crystal	case	functional	remark	transition level above valence band of 4H-SiC (0/-2) [eV]	transition level below conduction band of 4H-SiC (0/-2) [eV]	transition level above valence band of amorphous SiO2 (0/-2) [eV]	transition level below conduction band of amorphous SiO2 (0/-2) [eV]
SiO2/4H-SiC(11-20) interface with one nearby C atom replaced by Si	0.3 Å into the 4H-SiC from interface 2, at a site bonded to 1 O + 3 Si	hybrid DFT (HSE06)	one site in one model; one charge is only metastable; includes a wider rearrangement of the stack; this method missed its lab check	3.40	-0.26	5.50	1.97